Computed values

Within HSE06 ΔSCF on r2SCAN+rVV10 geometries, a C atom (in C5H7O2; bonded to O and 2 C; one of 2 alike) of reacted acetylacetone (enol) (split into C5H7O2 (on Si) and H (on O)) on dried amorphous SiO2, with strained, exposed Si and 1.4 free OH per nm² (coverage 0.69 per nm²) (remark: not checked against measurements; one small patch, and a learned potential made the glass; the surface is metastable, as it has a lower form; other products may be lower; less sure, as electrons probably drifted into a level that the hole pulls down) is found to have a core-level C 1s binding-energy shift (relative to C bonded to O and 2 C in gaseous Hacac, C-O 1.25 Å, C-C 1.43 to 1.50 Å) of 0.84 eV.